Calculations on a single Ti adatom on monolayer h-BN with transition-state theory on r2SCAN+rVV10 (remark: this method missed its lab check on barriers) yield a rate constant k_hop(25 °C) per path, easiest direction of 2.9e+09 s⁻¹, a rate constant k_hop(100 °C) per path, easiest direction of 1.3e+10 s⁻¹, a rate constant k_hop(250 °C) per path, easiest direction of 7.3e+10 s⁻¹ and a rate constant k_hop(400 °C) per path, easiest direction of 1.9e+11 s⁻¹.